Computed values

Within PBEsol, a MgAuCu2(100) slab (I4/mmm, no. 139) (3.9 Å slab) is found to have a density of states within about 0.2 eV of the Fermi level of 0.425 states/eV per atom.
a Mg3In2Ga(010) slab (Cmmm, no. 65) (6.8 Å slab) was studied in LDA, where its work function equals 4.08 eV.
A Fe atom occupying a Ti lattice site in D022 titanium trialuminide (1 out of 9) was studied in HSE06, where its density of states within about 0.4 eV of the Fermi level equals 0.310 states/eV per atom, its spin polarisation near the Fermi level equals -4.00 %, its net spin moment of the cell equals 3.616 μB and its largest spin moment on one atom equals 2.988 μB.
Y2CoZn (P4/mmm, no. 123) was studied in PBEsol+DMFT, where its largest lasting moment of a d shell in the paramagnet equals 0.614 μB and its largest instantaneous moment of a d shell equals 1.565 μB.
Within r2SCAN+SOC, an Al atom occupying a Ge lattice site in ZnGeSn2O6 (R3, no. 146) (1 out of 4) is found to have a substitution energy of -4.92 eV.
Within PBEsol, Ti4MoWP4 (P4/m, no. 83) is found to have a bulk modulus of 195 GPa.
a Zr2TiNbN4(11-20) slab (P-6m2, no. 187) (7.6 Å slab) was studied in BEEF-vdW, where its work function equals 3.97 eV.
Within PBEsol, Cs6Fe2O5 (Cm) is found to have a lattice constant a of 7.361 Å, a lattice constant b of 12.09 Å and a lattice constant c of 7.229 Å.